Calculated properties

We ran rev-vdW-DF2 on atomic F adsorbed on Si-terminated NbSi2(10-12) and found that its change in zero-point vibrational energy (ZPVE) upon adsorption is 0.05 eV, its q$_{ads}$ (Bader) is -0.86 e, its ΔΦ upon adsorption (1 adsorbate per 1.53 nm²) is -0.03 eV and its maximum harmonic vibrational wavenumber of the adsorbate is 485 cm^-1.